- HgRbBr3 (No. 12), (001) surface, 10.2 Å thick film: r²SCAN electron affinity (EA) 3.76 eV
- In2Al3P3Sb2 (R3m), (11-20) surface, 4.2 Å film: HISS electron affinity (EA) 3.55 eV
- ordered Ga0.8Al0.2As0.6Sb0.4 (No. 160), (11-20) surface, 6.2 Å thick film: PBEsol electron affinity (EA) 4.83 eV
- ordered Ga0.4Al0.6As0.6Sb0.4 (No. 119), (100) surface, 6.2 Å thick film: r²SCAN electron affinity (EA) 4.86 eV
- In5N4P (R3m), (11-20) surface, 3.6 Å film: LDA electron affinity (EA) 4.24 eV
- CdAg2SiS2Se2 (No. 42), (110) surface, 8.5 Å thick film: PBEsol electron affinity (EA) 5.14 eV
- SnZnBa (No. 194), (11-20) surface, 9.3 Å thick film: r²SCAN electron affinity (EA) 2.91 eV
- dicalcium plumbide (No. 62), (100) surface, 18.4 Å thick film: HSE06 electron affinity (EA) 2.28 eV